First-principles data

an isolated Mo adatom at a close-packed step edge of Ag(100) was studied in r2SCAN+rVV10 (remark: the adatom is metastable, as it's lower once it enters or rearranges the surface), where its energy at the step's foot relative to the terrace equals -0.449 eV.
Within PBEsol, a lone Ta adatom at a square-microfaceted A step on Al(111) (remark: a lower site may have been missed; the adatom is metastable, as it's lower once it enters or rearranges the surface) is found to have an energy at the step's foot relative to the terrace of -1.567 eV.
an isolated Mg adatom at a close-packed step edge of Rh(100) was studied in PBEsol, where its energy at the step's foot relative to the terrace equals -0.432 eV.
Within RPBE, a lone Rh adatom at a square-microfaceted A step on Ni(111) is found to have an energy at the step's foot relative to the terrace of -1.065 eV.